Q: What does HSE06 hybrid DFT give for lutetium titanium oxide (Lu₂TiO₅) (space group Cmcm, #63)?
A: The theoretical least direct gap is 4.89 eV.

Q: What does RPBE give for the (112) face of D022 NbGa₃?
A: The adsorption energy of O by RPBE is -0.47 eV, the adsorption energy of CO by RPBE is -1.71 eV and the adsorption energy of O less that of CO by RPBE is 1.24 eV.

Q: What does r2SCAN meta-GGA give for LaNiSn₃ intermetallic (space group Cmmm, #65)?
A: The volume is 24.4 Å³ per atom.

Q: What does r²SCAN+U give for Ge₄V₂O₁₃ (space group C2, #5)?
A: The density is 3.35 g/cm³ and the energy above competing phases is 95 meV/atom.

Task: estimate the r2SCAN meta-GGA result for Sc3ZrN (space group R3m).
Answer: density 4.18 g/cm³, energy above competing phases 45 meV/atom, cohesive energy 5.35 eV/atom and states at Fermi level 0.66 per eV per atom

Q: What does r2SCAN meta-GGA give for chromium disilicide (space group I4/mmm, #139)?
A: The energy of formation is -0.27 eV per atom.
As measured, CrSi2 (P6222) has a formation enthalpy of -80 kJ/mol (298 K).

Q: What does r2SCAN meta-GGA give for the (01-15) face of titanium iron cobalt silicide (TiFeCoSi) (space group R-3m, #166)?
A: The surface energy is 2.47 J/m².

Q: What does r2SCAN meta-GGA give for the (10-14) face of hafnium vanadium oxide (HfVO₃) (space group R-3, #148)?
A: The surface energy is 1.35 J/m².

Q: What does r2SCAN meta-GGA give for tantalum tungsten boride (TaW₃B₄) (space group Cm, #8)?
A: The energy of formation is -0.51 eV per atom.

Task: estimate the r2SCAN meta-GGA result for magnesium fluorosilicate (space group Fm-3m, #225).
Answer: theoretical band gap 8.57 eV

Q: What does r2SCAN meta-GGA give for KSrHfTaN₄ (space group P2/m, #10)?
A: The mean surface energy of the equilibrium shape is 0.80 J/m², the share of the equilibrium shape on its main form of face is 58 %, the flatness of the equilibrium shape is 1.2, the sphericity of the equilibrium shape is 0.85 and the formation energy of a 5 nm particle is -1.205 eV per atom.

Task: estimate the HSE06 hybrid DFT result for W3SeS5 (space group Cmc21).
Answer: theoretical least direct gap 1.69 eV

Q: What does r2SCAN meta-GGA give for Ba₂LuH₃O₂ (space group Cccm, #66)?
A: The energy above competing phases is 24 meV/atom.

Task: estimate the r2SCAN meta-GGA result for silver platinum fluoride (AgPt₅F₂₈) (space group P-1, #2) (remark: the magnetic order is undecided).
Answer: largest atomic moment 0.52 μB, magnetisation 0.15 T, size of the spin polarisation at Fermi level 100 % and lead of parallel spins over the best other order 1 meV per magnetic atom

Task: estimate the r2SCAN meta-GGA result for Cs₂Ni₃C₁₄Te₄ (space group P6/m, #175).
Answer: net moment 0.00 μB per atom

Task: estimate the r2SCAN meta-GGA result for Sr₃HfGe₂O₉ (space group P-3m1, #164).
Answer: volume 11.9 Å³ per atom

Task: estimate the r2SCAN meta-GGA result for thallium(I) perrhenate (space group I4₁/amd, #141).
Answer: net moment 0.00 μB per atom

Q: What does r2SCAN meta-GGA give for Ag2Nb3O9 (space group P1)?
A: The energy of formation is -2.19 eV per atom.

Task: estimate the r2SCAN meta-GGA result for Zr₂OsPd₂Hg₂ intermetallic (space group I4/mmm, #139).
Answer: density 12.56 g/cm³, cohesive energy 4.54 eV/atom and states at Fermi level 0.50 per eV per atom

Task: estimate the HSE06 hybrid DFT result for InAlAs2 (space group Pna21).
Answer: net moment 0.00 μB per atom

Q: What does r2SCAN meta-GGA give for chromium niobium sulfide (Cr₃Nb₉S₁₆) (space group P-3m1, #164)?
A: The density is 5.07 g/cm³, the energy above competing phases is 31 meV/atom, the cohesive energy is 5.36 eV/atom and the states at Fermi level is 0.24 per eV per atom.

Task: estimate the HSE06 hybrid DFT result for Y3InSe5 (space group P2/m).
Answer: theoretical band gap 1.19 eV

Q: What does r²SCAN+rVV10 give for Nd₇B₈C₈TeSeS₃ (space group P1, #1)?
A: The density is 6.01 g/cm³, the energy above competing phases is 8 meV/atom and the states at Fermi level is 0.15 per eV per atom.

Q: What does r²SCAN+rVV10 give for calcium oxide (CaO₃) (space group P-42₁m, #113)?
A: The shear modulus is 52 GPa and the Young's modulus is 133 GPa.